Within r2SCAN+rVV10, the reaction Hf(NMe2)4 → C8H23HfN4* + H* (by C-H scission; Hf(NMe2)4 = tetrakis(dimethylamido)hafnium) at a full inhibitor layer of pivalic acid (bound by tBuCOOH → C5H9O2* + ½ H2; 3.4 per nm²) on bare Cu(111) (1.48 nm² cell) (remark: the inhibitors move aside, over an unknown barrier) is found to have a Bader charge of the reacting Cu atom at the transition state of 0.07 e, a Bader charge of the reacting C atom at the transition state of 0.57 e and a Bader charge of the reacting H atom at the transition state of -0.23 e.
Within r2SCAN+rVV10, the reaction butanal → C4H7O* + H* (as an enolate) on Cu native-oxide surrogate, Cu₂O(100) with 5.6 bridging OH per square nanometer (1.43 nm² supercell) is found to have a Bader charge of the reacting Cu atom at the transition state of 0.64 e, a Bader charge of the reacting C atom at the transition state of -0.17 e and a Bader charge of the reacting H atom at the transition state of 0.59 e.